Calculated properties

crystal & symmetry & system & method & result & lab value \\
\hline
Hf1 O5 Te1 & Cc, No. 9 & - & DFT (r2SCAN) & ρ 7.67 g/cm³; formation energy ΔE_cp relative to the most competing phases 91 meV per atom; cohesive energy per atom 5.36 eV per atom & - \\
MgNi4O6 & Cmcm & - & DFT (r2SCAN) & ρ 5.90 g/cm³; formation energy ΔE_cp relative to the most competing phases 70 meV per atom; cohesive energy per atom 4.81 eV per atom; total density of states (TDOS) at E_F 0.25 per eV per atom & - \\
Au1 I4 In1 & C2/c, No. 15 & - & r²SCAN+rVV10 & ρ 5.57 g/cm³; formation energy ΔE_cp relative to the most competing phases 61 meV per atom; cohesive energy per atom 2.41 eV per atom & - \\
Nb2N & P-3m1 & - & DFT (r2SCAN) & ρ 8.08 g/cm³; cohesive energy per atom 6.80 eV per atom; total density of states (TDOS) at E_F 0.398 per eV per atom & Nb2N (hexagonal close-packed, P63/mmc): density 8.08 g/cm³ (pycnometry) \\
C1 Hf3 Sn1 & Cmcm, No. 63 & - & DFT (r2SCAN) & ρ 12.17 g/cm³; formation energy ΔE_cp relative to the most competing phases -26 meV per atom; cohesive energy per atom 6.71 eV per atom; total density of states (TDOS) at E_F 0.41 per eV per atom & - \\
F4 K2 Mg1 & I4/mmm, No. 139 & - & DFT (r2SCAN) & ρ 2.88 g/cm³; formation energy ΔE_cp relative to the most competing phases -2 meV per atom; cohesive energy per atom 4.39 eV per atom & density 2.88 g/cm³ (pycnometry) \\
Re24 Ti5 & I-43m, No. 217 & - & DFT (r2SCAN) & ρ 17.70 g/cm³; formation energy ΔE_cp relative to the most competing phases -45 meV per atom; cohesive energy per atom 7.31 eV per atom; total density of states (TDOS) at E_F 0.87 per eV per atom & - \\
Au1 In1 Zr1 & F-43m, No. 216 & - & r²SCAN+rVV10 & ρ 10.01 g/cm³; formation energy ΔE_cp relative to the most competing phases -53 meV per atom; cohesive energy per atom 4.75 eV per atom & - \\
spinel CdGa2O4 & - & - & DFT (r2SCAN) & ρ 6.57 g/cm³; formation energy ΔE_cp relative to the most competing phases -12 meV per atom; cohesive energy per atom 4.45 eV per atom & density 6.62 g/cm³ (spinel, X-ray density) \\
Au4 Cr1 & I4/m, No. 87 & - & DFT (r2SCAN) & ρ 16.31 g/cm³; formation energy ΔE_cp relative to the most competing phases -5 meV per atom; cohesive energy per atom 3.49 eV per atom; total density of states (TDOS) at E_F 0.25 per eV per atom & - \\
Cu9 Si2 Y1 & I4_1/amd, No. 141 & - & DFT (r2SCAN) & ρ 7.58 g/cm³; formation energy ΔE_cp relative to the most competing phases 41 meV per atom; cohesive energy per atom 4.27 eV per atom; total density of states (TDOS) at E_F 0.51 per eV per atom & - \\
Al1 B1 Na2 O4 & I-4, No. 82 & ISPIN = 1 & DFT (r2SCAN) & ρ 2.99 g/cm³; cohesive energy per atom 5.49 eV per atom & - \\
Sc7TaB24O48 & P1 & - & DFT (r2SCAN) & ρ 2.81 g/cm³; formation energy ΔE_cp relative to the most competing phases 76 meV per atom; cohesive energy per atom 6.82 eV per atom & - \\
Mo1 O10 Sb2 Te2 & C2/c, No. 15 & - & r²SCAN+rVV10 & ρ 5.56 g/cm³; formation energy ΔE_cp relative to the most competing phases 41 meV per atom; cohesive energy per atom 4.49 eV per atom & - \\
Cs2WF7 & C2/c & - & r²SCAN+U & ρ 5.17 g/cm³; formation energy ΔE_cp relative to the most competing phases -13 meV per atom & - \\
Fe2Co3Al & Cmmm & - & DFT (r2SCAN) & ρ 7.64 g/cm³; formation energy ΔE_cp relative to the most competing phases 16 meV per atom; cohesive energy per atom 4.84 eV per atom; total density of states (TDOS) at E_F 0.17 per eV per atom & - \\